reaction 1/2 [RuF5]2(g) + 5/2 N2H4(g) → Ru(s) + 5/2 NHNH(g) + 5 HF(g) | ωB97M-V with measured sublimation enthalpies (remark: this method missed its lab check) | reaction enthalpy at 298 K -1.89 eV
the reaction Mo(CH2CHCH2)4(g) + 6 N2H4(g) → Mo(s) + 12 HCN(g) + 16 H2(g) | ωB97M(2) with measured sublimation enthalpies (remark: the same calculation in ωB97M-V missed its lab check) | reaction enthalpy at 298 K 7.93 eV
the reaction Rh(acac)3(g) + 3/2 H2(g) → Rh(s) + 3 CH3CCH(g) + 3 CH2CO(g) + 3 H2O(g), acac: acetylacetonate | ωB97M-V with measured sublimation enthalpies (remark: this method missed its lab check) | reaction enthalpy at 298 K 7.75 eV